Task: estimate the GGA-PBEsol result for BeHgZnS3 (Imm2) (+0.75% biaxial strain in the (100) plane) (remark: doubtful).
Answer: total (electronic + ionic) dielectric constant 14

Q: What does GGA-PBEsol give for AuNbTi (P3̄m1)?
A: The B0 is 174 GPa.

Q: What does PET-OMat-S (machine-learned potential) give for NbAlCo4 (F-43m)?
A: The B0 is 205 GPa.

Task: estimate the r²SCAN result for InN₄Sc₃ (I4/mmm) (at 3 GPa).
Answer: lattice parameter along the a axis 4.526 angstrom, lattice constant c 9.080 angstrom, D_calc 5.459 g/cc, average nearest-neighbour interatomic distance 2.237 angstrom, minimum distance from N to its nearest neighbors 2.193 angstrom and maximum distance from N to its first-shell neighbors 2.347 angstrom

Q: What does PBEsol+D3(BJ) give for AlAs₄Ga₅P₂ (R3)?
A: The heat of formation is -0.3 eV per atom.

Task: estimate the GGA-PBEsol result for AlBGaInSb₄ (I4̄) (remark: doubtful).
Answer: CBM effective mass 0.23 mₑ

Q: What does BLYP give for BaFGaSi (P4/nmm) (remark: doubtful)?
A: The electronic DOS in a window of about ±0.2 eV centered on the Fermi energy is 0.124 states/eV per atom.

Q: What does HISS give for AgAlCuPt (P4₂/mmc)?
A: The cell volume per atom is 14 Å^3/atom.

Task: estimate the SCAN+rVV10 result for BaH₂Pt (R3̄m).
Answer: CBM effective mass 0.41 mₑ

Q: What does r²SCAN give for Hg₂MgSe₃ (P6₃mc)?
A: The cell volume per atom is 28 Å^3/atom.

Task: estimate the PET-OMat-S (machine-learned potential) result for Al₂EuNiZn (I4mm) (remark: without LO-TO splitting).
Answer: highest-frequency Γ mode without LO–TO splitting 301 cm-1

Task: estimate the r²SCAN result for Al₂As₆GaIn₃ (Pmm2).
Answer: speed of sound (longitudinal, polycrystalline) 4.794 km s⁻¹, shear sound speed (polycrystalline) 2.699 km s⁻¹ and Debye temperature from elastic wave velocities 303.7 K